Simulation summary

Within HSE06, Nb4Ni3 (space group P6/mmm) is found to have a lowest optical phonon at the zone centre (negative if imaginary) of 111.5 cm⁻¹.

Within PBEsol, V2MoGe2 (space group P4/mbm) is found to have a lowest optical phonon at the zone centre (negative if imaginary) of 87.57 cm⁻¹.

Within PBEsol, CaCdPH (space group R-3m) is found to have a lowest optical phonon at the zone centre (negative if imaginary) of 73.37 cm⁻¹, a mean electronic relative permittivity of 9.214 and a long-wavelength refractive index (mean over directions) of 3.035.

Within MEAM (force field), MnCo7 (space group Fm-3m) is found to have a lowest optical phonon at the zone centre (negative if imaginary) of 134.9 cm⁻¹.

Within SevenNet-l3i5 (machine-learned potential), Mn4GaTl (space group Cmmm) (remark: doubtful: it relaxed to a cell whose proportions differ from the given one's by over 8%) is found to have a lowest optical phonon at the zone centre (negative if imaginary) of 45.27 cm⁻¹.

Within HSE06, Sc2PbSb (space group Cmcm) is found to have a lowest optical phonon at the zone centre (negative if imaginary) of 33.88 cm⁻¹.

Within SevenNet-0 (machine-learned potential), Cu3In2Bi (space group Amm2) is found to have a lowest optical phonon at the zone centre (negative if imaginary) of 24.34 cm⁻¹.

Ag2CuAl2 (space group I4/mmm) was studied in HISS, where its lowest optical phonon at the zone centre (negative if imaginary) equals 88.78 cm⁻¹.

Within HSE06+D3(BJ), C10H10Cl4N2Pt (space group C2/m) (under an applied pressure of 1 GPa) is found to have a lowest optical phonon at the zone centre (negative if imaginary) of 49.45 cm⁻¹.

Y4Zn2Al (space group R-3m) was studied in HSE06, where its lowest optical phonon at the zone centre (negative if imaginary) equals 84.56 cm⁻¹.

Mg3Zn4Si2 (space group P-62m) was studied in HSE06, where its lowest optical phonon at the zone centre (negative if imaginary) equals 91.07 cm⁻¹.

Ti2NbPt (space group Ama2) was studied in MACE-MPA-0 (machine-learned potential), where its lowest optical phonon at the zone centre (negative if imaginary) equals 84.67 cm⁻¹.

Hf5MoC6 (space group C2/m) was studied in PET-OMAD-S (machine-learned potential), where its lowest optical phonon at the zone centre (negative if imaginary) equals 129.2 cm⁻¹.

FeCu3Ni3 (space group I4mm) was studied in EAM (force field), where its lowest optical phonon at the zone centre (negative if imaginary) equals 81.79 cm⁻¹.

Within SevenNet-0 (machine-learned potential), BaSiAs2O8 (space group C2/m) is found to have a lowest optical phonon at the zone centre (negative if imaginary) of 62.52 cm⁻¹.

Ni5Mn2Sb (space group I4/mmm) was studied in SevenNet-0 (machine-learned potential) (remark: doubtful: it relaxed to a cell whose proportions differ from the given one's by over 8%), where its lowest optical phonon at the zone centre (negative if imaginary) equals 75.87 cm⁻¹.

Na3Ca3Sb2Bi (space group P-62m) was studied in PET-OMat-S (machine-learned potential), where its lowest optical phonon at the zone centre (negative if imaginary) equals 63.65 cm⁻¹.

Within PET-OMat-S (machine-learned potential), Ru3AlCo3 (space group R3m) (remark: not the ground state) is found to have a lowest optical phonon at the zone centre (negative if imaginary) of 59.85 cm⁻¹.

Within PBEsol, CsTmO2 (space group R-3m) is found to have a lowest optical phonon at the zone centre (negative if imaginary) of 48.54 cm⁻¹.

Within PBEsol, alpha-Hf is found to have a lowest optical phonon at the zone centre (negative if imaginary) of 78.40 cm⁻¹.

TiRu5CoAl5 (space group I-4m2) was studied in PET-OMat-S (machine-learned potential), where its lowest optical phonon at the zone centre (negative if imaginary) equals 121.0 cm⁻¹.

Ca3Ag3BiP2 (space group P-6) was studied in r2SCAN, where its lowest optical phonon at the zone centre (negative if imaginary) equals 57.42 cm⁻¹.

BaSiS3 (space group C2/m) was studied in PBEsol, where its lowest optical phonon at the zone centre (negative if imaginary) equals 56.09 cm⁻¹, its mean electronic relative permittivity equals 5.320 and its long-wavelength refractive index (mean over directions) equals 2.307.

Within PBEsol, SrCaZr3O8 (space group Cm) is found to have a lowest optical phonon at the zone centre (negative if imaginary) of 105.1 cm⁻¹, a mean electronic relative permittivity of 4.005 and a long-wavelength refractive index (mean over directions) of 2.001.